HSE06 gives MgAs4 (space group P21/c) a mean bond length at the As site for 2-fold coordination of 2.418 angstrom. r2SCAN gives Cu2Sn2As3Sb (space group C2) a mean bond length at the As site for 2-fold coordination of 2.359 angstrom. r2SCAN predicts that strontium triarsenide (space group C2/m, #12) has a mean bond length at the As site for 2-fold coordination of 2.458 angstrom. HSE06 predicts that BaAsP2 (space group P-1, #2) has a mean bond length at the As site for 2-fold coordination of 2.313 angstrom. HSE06 gives Cd4As7P (space group P1, #1) a mean bond length at the As site for 2-fold coordination of 2.402 angstrom.